Computed values

## 4H-silicon carbide, vacancy–N complex (V_C–N_C), 4H polytype, charge 0, spin 1/2, on the hexagonal site of C and the quasi-cubic site of C, about Cs symmetry, nucleus: Si with 4 C at 1.88 to 1.91 Å, 3.11 Å from the atom with the most spin, mean of 2 alike
DD-PBE0 on HSE06 geometries results
remark: the isotropic part lacks core polarization
A_iso(²⁹Si): -10.3 MHz
²⁹Si anisotropic hyperfine parameter b (with A∥ = a + 2b): -0.93 MHz

## a-InGaZnO4 at a low density of 5.24 g/cm³, O atom (bonded to 1 In, 1 Ga and 1 Zn; 2.87 Å from the defect) at an O vacancy (charge 0; the missing O was bonded to 2 In, 1 Ga and 1 Zn; nearest metals Ga at 1.6 Å, Zn at 1.7 Å, In at 2.5 Å, In at 3.2 Å and Ga at 3.8 Å)
r²SCAN results
remark: not checked against measurements; a learned potential made the glass; with the core hole its sign may differ
initial-state O 1s core-level shift (CLS) from the mean O binding energy in the defect-free film: -0.33 eV
initial-state contribution to the O 1s binding energy shift, referenced to the same atom with no defect present: -0.34 eV

## clean h-La2O3(0001) surface, C atom (in C2H6N; bonded to 3 H and N, and to La of the surface; C-N 1.47 Å, C-surface La 3.06 Å) of the adsorbed product of the step Hf(NMe2)4 → Hf(NMe2)3* + NMe2*, coverage 0.83 × 10¹⁴ cm⁻²
r2SCAN on r2SCAN+rVV10 geometries results
remark: the product may have lower forms
atoms-in-molecules (AIM) charge on C in the ground state: 0.38 e

## Si(100)-(2×1) surface with one NH2 and one H per dimer and all NH2 groups aligned on one side of the row, (dimethylamino)trimethylsilane adsorbed, simulation cell cross-section 1.18 nm²
r2SCAN+rVV10 results
closest approach of the molecule's N to any surface H atom: 2.54 angstrom

## H interstitial near the interface of pseudomorphic Al0.5Ga0.5N with GaN(0001), 5.3 Å from interface 1 on the GaN side, Ga-polar GaN(0001)/Al0.5Ga0.5N, bound to 1 N in the +1 charge state and 3 Ga in the -1 state
HSE results
remark: one site in one model; this method missed its lab check; includes rebonding
ΔQ = (Σ mi ΔR_i²)^½ between charge states +1 and -1: 7.7 amu^½ Å

## the aqueous equilibrium [MoO2(OH)2(H2O)] + C3H6O3 ⇌ [MoO2(C3H5O3)(OH)(H2O)] + H2O, ligand, in any protonation state: L-lactate
LC-ωPBE-D3(BJ)/SMD//B3LYP-D4 with no outer waters results
remark: not checked against measurements, and ωB97M-V/SMD's mean absolute error on binding constants is 8.1 log units
log K at 25 °C: 1.7

## the gas-phase reaction Si(nBu)F3 → SiF3 + nBu
ωB97M(2)//PBE0-D3(BJ) results
bond dissociation enthalpy, ΔH_298: 415.3 kJ mol⁻¹

## indium phosphide (space group F-43m), under uniaxial tension along [210], all other stress components relaxed
GGA-PBEsol results
remark: not checked against measurements
engineering strain at the peak of the tensile stress–strain curve: 21 %

## monoclinic HfO2 (space group P21/c), N on O's site next to S on O's site, charge +1, on the O site with 3 Hf at 2.04 to 2.14 Å
r²SCAN results
remark: such values missed their lab check, which had only other elements; the frozen core may make Hf's shifts 10 to 20% too large
initial-state chemical shift of the hafnium 4f binding energy for one atom 2.0 Å from the centre of the defect, referenced to the perfect lattice: 0.05 eV
initial-state Hf 4f ΔBE referenced to the defect-free host (1 atom, distance to defect center 2.7 Å, algebraic minimum over 2 nonequivalent sites at that distance): 0.05 eV
initial-state Hf 4f core-level binding energy shift relative to the pristine crystal for an atom 2.7 Å from the defect center (higher value of 2 inequivalent site types at that distance): 0.24 eV
initial-state chemical shift of the hafnium 4f binding energy for one atom 2.9 Å from the centre of the defect, referenced to the perfect lattice: 0.08 eV
initial-state chemical shift of the hafnium 4f binding energy for one atom 3.4 Å from the centre of the defect, referenced to the perfect lattice: 0.43 eV
initial-state chemical shift of the hafnium 4f binding energy for one atom 5.4 Å from the centre of the defect, referenced to the perfect lattice: 0.38 eV

## silicon-rich hydrogenated amorphous silicon nitride (SiN:H) with 13% H (modelled as Si52N56H16), reaction Si-N + NH3 → Si-NH2 + H-N of one molecule with one Si-N bond, at one 1.78 Å bond picked for a low transition state, with the attacked Si bonded to 3 N and 1 Si, and the leaving N to 3 Si at angles of 103° and 113° to the bond
r2SCAN+rVV10 results
remark: the glass is a bond-switching model
theoretical Γ-point band gap of the cell before the molecule is introduced: 2.51 eV
theoretical reactant-state energy gap of the cell at the Gamma point (molecule alongside): 2.48 eV
theoretical E_LUMO − E_HOMO at Γ for the TS cell: 2.48 eV
theoretical zone-centre energy gap of the cell at the product geometry: 2.48 eV

## CH3C(CH3)NH/Rh(111) adsorption system
detailed balance with unit sticking on rev-vdW-DF2 results
remark: this method missed its lab check on binding energies
log10(k_des/s⁻¹) at 200 °C: 1.7
log10(k_des/s⁻¹) at 300 °C: 4.6
log10(k_des/s⁻¹) at 400 °C: 6.6

## monoclinic (P21/c) ZrO2 with Sn on 3.12% of the cation sites, stress-free, one quasi-random Zr31SnO64 cell
r2SCAN+rVV10 results
mean Sn charge state from Bader partitioning, positive for electron loss: 2.60 e
mean Zr charge state from Bader partitioning, positive for electron loss: 2.68 e
mean O charge state from Bader partitioning, positive for electron loss: -1.34 e